Calculated properties

formula & space group & system & theory & remark & result \\
\hline
amorphous GaZnO_x (Ga/Zn = 1/2) & - & Zn atom (bonded to 5 O; 3.78 Å from the defect) at interstitial H (charge -1; as a hydroxyl; nearest metals Ga at 2.3 Å, Zn at 2.4 Å, Ga at 2.6 Å, Ga at 2.7 Å and Zn at 2.8 Å) & HSE06 on r2SCAN geometries & such values missed their lab check; a learned potential made the glass; it may ionize in a larger cell; metals trap two of the electrons, and in HSE06 such forms are almost never as stable as charge +1 & QCC C_Q for Zn-67 13.5 MHz \\
cubic diamond (carbon) & - & nitrogen–tin complex (N$_\text{C}$–Sn$_\text{C}$), lowest formation energy configuration for each q & DD-r2SCAN & - & charge-state transition level (+1/0) referenced to the VBM 3.54 eV; pressure coefficient of the (+1/0) charge transition level with respect to the valence band edge 11 meV/GPa; ∂(E$_{CBM}$ − ε(+1/0))/∂P -5 meV/GPa \\
hexagonal gallium nitride (GaN) & No. 186 & (10$\bar{1}$0) cleavage with In replacing Ga atoms at the fracture plane, B4 structure, planar density of indium atoms 1.51/nm², equivalent to 1 in 4 primitive cells of the plane, zero net cell charge, atomic layers 1.84 Å apart at the cleavage plane, each half ending in Ga and N & r²SCAN & not checked against measurements & change in rigid work of separation per In atom relative to the pure crystal -0.51 eV; peak tensile stress in unrelaxed cleavage 36.5 GPa; relative change in peak traction with respect to the pure crystal -2.4 % \\
cubic ScAl & No. 221 & chromium substitutional on aluminum (Cr$_\text{Al}$) & PBEsol on r2SCAN geometries & not checked against measurements & heat of solution of chromium (references: bulk Cr and bulk Al) 1.31 eV \\
polar orthorhombic (Pca21) Hf$_{0.5}$Zr$_{0.5}$O$_{2}$ with N on 3.12% of the anion sites and compensating vacancies on 1.56% of the O sites & - & (111) film, ε$_{xx}$ = ε$_{yy}$ = +2%, single SQS cell (Hf$_{16}$Zr$_{16}$O$_{61}$N$_{2}$), lowest unconstrained switching pathway found, 32 f.u. switched & LDA & not checked against measurements & energy barrier for polarization reversal 31.4 meV per formula unit \\
4H-silicon carbide & - & gallium–phosphorus complex (Ga$_\text{Si}$–P$_\text{C}$), 4H polytype, 0 charge state, at the C site with 4 Si neighbors at 1.89 Å and the Si site with 4 C neighbors at 1.89–1.90 Å & r²SCAN & - & C Bader charge (mean of 2 atoms, 2.4 Å from defect centre) -2.54 e; Q_C (Bader, single atom at r = 2.5 Å from the defect centre) -2.53 e; Si Bader charge (mean of 3 atoms, 2.7 Å from defect centre) 2.72 e; Si Bader charge (mean of 2 atoms, 3.2 Å from defect centre) 2.77 e; Si Bader charge (mean of 2 atoms, 3.6 Å from defect centre) 2.79 e; Si Bader charge (mean of 2 atoms, 3.8 Å from defect centre) 2.78 e \\
orthorhombic disilicon dinitride oxide (Si$_{2}$N$_{2}$O) & No. 36 & aluminum–boron complex (Al$_\text{Si}$–B$_\text{Si}$), charge -1, spin 1/2, about C1 symmetry, nucleus: N with 3 Si at 1.72 to 1.74 Å, 2.85 Å from the atom with the most spin & HSE06 & - & smallest-magnitude principal value of the ¹⁴N hyperfine tensor 2.47 MHz; ¹⁴N A-tensor eigenvalue of intermediate magnitude 2.56 MHz; ¹⁴N HFC tensor principal value of greatest magnitude 7.28 MHz; core-polarization correction to the ¹⁴N Fermi-contact hyperfine coupling -1.41 MHz \\
reaction Sc(Me-amd)3* → Sc(CH3NC(CH3)NCH2)(Me-amd)2* + H* on Al/Sc-terminated Al3Sc(111) precovered with 2.0 Me-amd per nm² & - & 2.03 nm² cell, Me-amd: N,N'-dimethylacetamidinate & optB88-vdW//rev-vdW-DF2 & the same calculation in rev-vdW-DF2 missed its lab check on clean surfaces' barriers; the layer rearranges into a higher form than its reference, and a lower one may exist; it binds differently on the clean surface & difference in gas-referenced transition-state energy between the covered and clean surfaces (covered − clean) 1.66 eV \\
gas-phase reaction WOCl4(AsH3) → WOCl4 + AsH3 & - & - & a collision-limit estimate on ωB97M(2)//PBE0-D3(BJ) & not checked against measurements & upper-limit estimate of log10(k$_{∞}$ / s⁻¹) at T = 200 °C 12.8 \\
amorphous InGaO_x (In/Ga = 2/1) & - & In atom (bonded to 6 O at 2.15 to 2.34 Å), quenched sample no. 5, free of defects & HSE06 on r2SCAN geometries & such values missed their lab check, which had only other elements; a learned potential made the glass; the sign means little, as η is near 1 & ¹¹⁵In quadrupolar coupling constant C_Q 158 MHz \\
monoclinic hafnium oxide & No. 14 & lutetium–vacancy complex (Lu$_\text{Hf}$–V$_\text{O}$), charge 0, spin 1/2, on the O site with 3 Hf at a mean 2.08 Å, about C1 symmetry, nucleus: O with 3 Hf at 2.05 to 2.11 Å, 2.11 Å from the atom with the most spin & HSE06 & the sign means little, as η is near 1 & nuclear quadrupole coupling constant of ¹⁷O 1.36 MHz; η 0.96 \\
dissociation of adsorbed CH$_{3}$OH into adsorbed CH$_{3}$ and OH on Ru(10$\bar{1}$5) with 1.8 ethylcyclopentadienyl (EtCp) per nm² already adsorbed & - & surface cell area 1.69 nm² & harmonic transition-state theory on optB88-vdW//rev-vdW-DF2 & the same calculation in rev-vdW-DF2 missed its lab check on clean surfaces' barriers; any barrier to entering the layer is left out; only an estimate, as no saddle converged & base-10 logarithm of the reaction probability per incident gas molecule at 300 °C, if not blocked by the layer -0.4 \\
single Ir atom on suspended h-BN monolayer with a tetravacancy centred on one N whose 6 edge atoms are each terminated by one H & - & - & rev-vdW-DF2 on r2SCAN+rVV10 geometries & not checked against measurements & penetration barrier through the sheet from the landing site 0.34 eV \\
α-AlF$_{3}$(01$\bar{1}$2) + 1 AlF$_{3}$ & - & ligand transfer F* + B(CH3)3 → CH3* + BF(CH3)2, which hands CH3 to the added Al atom (originally bonded to 5 F), 1.92 nm² surface cell & HSE06-D3(BJ)//r2SCAN+rVV10 & r2SCAN+rVV10 missed its lab check on barriers; a higher saddle may lie on the way; the saddle covers only a later part of the step; the saddle covers only part of the step & reverse activation barrier relative to the adsorbed products 0.70 eV \\
hexagonal boron nitride & - & boron–silicon complex (B$_\text{N}$–Si$_\text{B}$), at the measured lattice, charge +1, atom: N with 2 B at 1.45 to 1.46 Å and 1 Si at 1.70 Å, 1.6 Å from the defect & HSE06 ΔSCF on r2SCAN geometries & such values missed their lab check & N 1s core-level shift relative to the perfect crystal 0.62 eV \\
F diffusion along the Σ9 (221)[1-10] symmetric tilt grain boundary in fcc Ir & - & - & RPBE & the same calculation in r2SCAN missed its lab check & energy of the segregated solute minus that at its most stable site in bulk Ir -1.66 eV \\